* reaction Al(CH3CH(CH2)CH3)(acac)* → Al(acac)* + CH3CH(CH2)CH3* on Al-terminated Ni2Al3(10-11), acac: acetylacetonate: RPBE//rev-vdW-DF2 energy barrier for the surface reaction from the adsorbed initial state 1.20 eV
* reaction Ru(Me-amd)2(CO)2* → Ru(CH3NC(CH3)NCH2)(Me-amd)(CO)2* + H* on Ru(10-15) precovered with 5.9 NH per nm², 1.69 nm² cell, Me-amd: N,N'-dimethylacetamidinate: r2SCAN+rVV10//rev-vdW-DF2 (remark: the same calculation in rev-vdW-DF2 missed its lab check on clean surfaces' barriers; the layer rearranges into a higher form than its reference, and a lower one may exist; the search may have missed a lower arrangement of the layer) energy barrier for the surface reaction from the adsorbed initial state 0.80 eV, transition-state energy relative to the gas-phase reactant -2.80 eV, TS energy shift, covered minus clean surface, gas-referenced 2.82 eV
* the reaction Ni(Me-amd)2* → Ni(CH3NC(CH3)NCH2)(Me-amd)* + H* on Ni/Si-terminated NiSi(111) precovered with 3.9 I per nm², 1.54 nm² cell, Me-amd: N,N'-dimethylacetamidinate: optB88-vdW//rev-vdW-DF2 (remark: the same calculation in rev-vdW-DF2 missed its lab check on clean surfaces' barriers; the surface itself rearranges; the layer rearranges into a higher form than its reference, and a lower one may exist; an adsorbed state may be short-lived; it may split as it lands; the barrier may be far too high, as the path may not begin at the reactant's lowest pose) energy barrier for the surface reaction from the adsorbed initial state 1.40 eV
* HCOOH* dissociation into HCO* and OH* on I-precovered Mo(321) (5.4 I/nm²), in-plane cell area 1.11 nm²: RPBE//rev-vdW-DF2 (remark: the layer rearranges into a higher form than its reference, and a lower one may exist; the reactant is unbound in this method, so this means little) energy barrier for the surface reaction from the adsorbed initial state 0.49 eV
* conversion of adsorbed Ir(acac)3 into adsorbed Ir(CH3C(O)CC(CH3)O)(acac)2 plus adsorbed H on Ir(211) covered beforehand with 4.4 Al per nm², 1.82 nm² cell, acac: acetylacetonate: RPBE//rev-vdW-DF2 (remark: the reactant is unbound in this method, so this means little) energy barrier for the surface reaction from the adsorbed initial state 0.16 eV
* PH2* → PH* + H* on Al/Cu-terminated θ-CuAl2(101): RPBE//rev-vdW-DF2 energy barrier for the surface reaction from the adsorbed initial state 0.74 eV
* the reaction CH3CH2CH* → CH3CH2C* + H* on Si-terminated HfSi(210) (axes b < c < a): rev-vdW-DF2 (remark: this method missed its lab check) energy barrier for the surface reaction from the adsorbed initial state 1.06 eV
* reaction SiClN(CH3)2(a) → SiN(CH3)2(a) + Cl(a) on RhSi(011) in the MnP structure with Si termination (axes b < a < c): RPBE//rev-vdW-DF2 energy barrier for the surface reaction from the adsorbed initial state 0.71 eV
* reaction HfCpNCl2* → HfCpCl2* + N* on Hf/N-terminated HfN(100): optB88-vdW//rev-vdW-DF2 (remark: the same calculation in rev-vdW-DF2 missed its lab check; the saddle has no imaginary mode on a rigid slab) energy barrier for the surface reaction from the adsorbed initial state 1.96 eV
* the reaction CHCHCHC* → CHCHCH* + C* on Rh(100): RPBE//rev-vdW-DF2 energy barrier for the surface reaction from the adsorbed initial state 0.77 eV
* the reaction SiCl4* → SiCl3* + Cl* on Si-terminated TaSi2(10-12) precovered with 7.9 Cl per nm², 1.53 nm² cell: RPBE//rev-vdW-DF2 (remark: the surface itself rearranges; the layer rearranges into a lower form than its reference; the layer has a lower arrangement that the search missed; the barrier may be too high, as the path starts above the reactants' lowest state; counts from the reactant's rearranged layer; the top may be too high, as its layer is in a higher form than the reactant's; may include a further rebuilding of the surface; DFT didn't follow the whole path; the reactant is unbound in this method, so this means little) energy barrier for the surface reaction from the adsorbed initial state 3.22 eV
* CH3NC(CH3)NCH2* dissociation to CH3NC(CH3)NCH* + H* on the RuAl(110) surface exposing both Al and Ru: RPBE//rev-vdW-DF2 energy barrier for the surface reaction from the adsorbed initial state 0.08 eV, transition-state energy relative to the gas-phase reactant -1.47 eV